[DFT-r2SCAN] Sb at the Σ5 (210)[001] symmetric tilt grain boundary in fcc Cu, one solute atom per 0.86 nm² (remark: not checked against measurements): ΔE_seg,FS from substitutional bulk Cu, solute in as-cleaved position, negative if bound = -2.36 eV